Simulation summary

With r²SCAN, we obtain for Mg₂Zn₈Se₈TeS in C2 an average electron effective mass of 0.15 mₑ.
With HSE06, we obtain for the (100) surface of In3PAs2 in Imm2 (4.3 Å film) an electron affinity (EA) of 3.28 eV.
With r²SCAN, we obtain for a (010)-oriented MgZnS₂ surface in Pnma (thickness t = 7.3 Å) (remark: doubtful: the cells may differ in a second way, such as a distortion that only some of them made, so their differences needn't come from the stated change) an ionization energy of 6.42 eV.
Calculations on a substitutional S impurity at the Se site in Cd₂SeTe in Pmc2₁ (1/8 substitution) with LDA yield a computed largest E_g near the Fermi energy of 0.312 eV and a computed ε(lowest unoccupied) − ε(highest occupied) of 0.312 eV.
With HSE06, we obtain for BaPd₆Ge₄ in P6̄m2 a DOS near E_F (about ±0.4 eV) of 0.346 states/eV per atom.
With PBEsol, we obtain for a (100)-oriented Pb₂CdSeTe₂ surface in C2/m (thickness t = 13.0 Å) an ionization energy of 4.64 eV.
With HSE06, we obtain for a substitutional vanadium impurity at the Sn site (6-fold site) in Pt₂Sn₃ in P6₃/mmc (V doping level: 16.7%) a DOS near E_F (about ±0.4 eV) of 0.387 states/eV per atom, an electron spin polarization in an energy window around E_F of 2.72 %, a net magnetic moment of the simulation cell (spin only) of 2.551 Bohr magnetons and a highest spin moment of any atom of 2.597 Bohr magnetons.
Calculations on a neutral Ru vacancy in Zr₄Ru in I4/m (25-atom supercell, Ru-rich conditions) with HSE06 (remark: doubtful: it includes the strain energy of another functional's geometry) yield a formation energy E_f of 2.43 eV.